| Crystal | Space group | System | Method | Remark | Result | lab value |
|---|---|---|---|---|---|---|
| Sn3SiS8 | - | neutral S vacancy (site 3 of 3) in a sheet, 24-atom cell | GGA-PBEsol | - | distance between the outermost atomic planes 3.102 Å; average outward breathing displacement of the defect's nearest neighbours 0.048 Å; maximum atomic displacement in the host lattice 0.408 Å | - |
| beta-AgI | P63mc | Zn substituting for Ag (ZnAg), doped with 12.5% zinc | GGA-PBEsol | - | theoretical largest energy gap near the Fermi level 0.936 eV; theoretical E_LUMO − E_HOMO 0.000 eV | undoped AgI (wurtzite, P63mc): band gap = 2.8 eV (300 K) |
| LuGa3 | Pm-3m | neutral Lu-on-Ga antisite, 32-atom cell, Ga-rich | MACE-MPA-0 (machine-learned potential) | - | defect formation enthalpy ΔH_f 2.76 eV | - |
| BiSbSnTe4 | - | neutral Te monovacancy (VTe) (next to 3 Sb and 3 Sn) in a sheet, 28-atom cell, chemical potentials of the pure elements | LAK | doubtful: it includes the strain energy of another functional's geometry | defect formation enthalpy ΔH_f 1.49 eV | - |
| L12 MnPt3 | Pm-3m | (111) surface, 6.8 Å film | LDA (VWN) | doubtful: it includes the strain energy of another functional's geometry | surface energy γ 2.27 J m-2 | - |
| B2FeNi | Pmn21 | - | GGA-PBE | doubtful | mean density of states in a window of roughly ±0.2 eV centred on E_F 0.366 states/eV per atom | - |
| Al2As3Ga(100) | Imm2 | 6.1 Å thick | PBE+D3(BJ) | - | VBM depth below vacuum 5.24 eV | - |
| MnP-type PtSi(010) | - | 7.2 Å thick | PET-OMat-S (machine-learned potential) | - | surface energy γ 1.39 J m-2 | - |
| NbP2Ta(100) | Imm2 | 5.0 Å thick | GGA-PBEsol | doubtful: it includes the strain energy of another functional's geometry | surface energy γ 3.06 J m-2 | - |
| OTe2Y2(11-20) | P-6m2 | 6.0 Å thick | GGA-PBE | - | theoretical VBM–CBM gap 0.72 eV | - |
| wurtzite AlP | P63mc | - | SevenNet-l3i5+D3(BJ) (machine-learned potential) | - | formation energy from the elements -0.59 eV/atom | AlP (F-43m): formation enthalpy = -166.5 kJ/mol, or -0.8628 eV/atom (single crystal, 298 K) |
| HgMgTe2 | R3m | neutral Te monovacancy (VTe) (next to 1 Hg and 3 Mg), simulation box of 28 atoms | r²SCAN | - | average outward breathing displacement of the defect's nearest neighbours -0.187 Å; maximum atomic displacement in the host lattice 1.938 Å | - |
| Sb3GaSe4Te2 | - | neutral Sb vacancy (site 2 of 3) in a sheet, 20-atom cell | GGA-PBEsol | doubtful | vacuum work function 5.26 eV | - |
| C2HfTi | P4/mmm | - | LDA (VWN) | - | theoretical VBM–CBM gap 0.00 eV | - |
| PtNiGeSi | P4mm | - | GGA-PBE | - | cell volume per atom 14.3 Å³/atom | - |
| As2In6P3Sb | P1 | neutral In self-interstitial (In_{i}), 24-atom cell, chemical potentials of the pure elements | GGA-PBEsol | doubtful | defect formation enthalpy ΔH_f 2.33 eV | - |